DFT results

| Formula | System | Functional | Remark | (+3/+1) charge transition level above the VBM of amorphous InGaZnO4 [eV] |
|---|---|---|---|---|
| C substituting for O together with added F near the amorphous SiO2/amorphous InGaZnO4 interface (structural model 2) | 3.7 Å into the amorphous InGaZnO4 from interface 1 | HISS | one site in one model; one charge is only metastable; the glass itself may hold the carrier; includes a wider rearrangement of the stack; an unsure charge correction; the same calculation in HSE06 missed its lab check | 3.70 |